Computed values

Task: estimate the r2SCAN result for Ta solute atom in the [001]-tilt Σ5 (310) symmetric grain boundary of bcc Mo (substituting on the most open Mo site, one solute atom per 0.78 nm²) (remark: this method missed its lab check).
Answer: energy of the segregated solute minus that of the solute on a substitutional site in bulk Mo 0.03 eV